DFT results

Task: estimate the HISS result for the (010) surface of BiGaO3 (Pmc21) (17.6 Å film) (remark: doubtful: it includes the strain energy of another functional's geometry).
Answer: surface energy 1.1 J/m2

Task: estimate the GGA-PBEsol result for neutral antisite indium on the arsenic sublattice (In_As) (next to 3 Ga and 1 In) in As2Ga3InN2 (Pm) (32-atom cell).
Answer: density of states within about 0.4 eV of the Fermi level 0.168 states/eV per atom

Q: What does r²SCAN+D3(BJ) give for a tellurium-on-sulfur substitution (Te_S) in CdS2Se2Zn3 (P-4m2) (1 in 8)?
A: The substitution energy is 1.1 eV.

Q: What does GGA-PBEsol give for Ba4Br5P (Immm)?
A: The formation energy is -2.1 eV/atom.